orthorhombic RuB2 (+2% uniaxial strain along [001], other dimensions held) was studied in MACE-MPA-0 (machine-learned potential), where its lowest optical-branch frequency at the BZ center (negative for an imaginary mode) equals 143.2 cm^-1.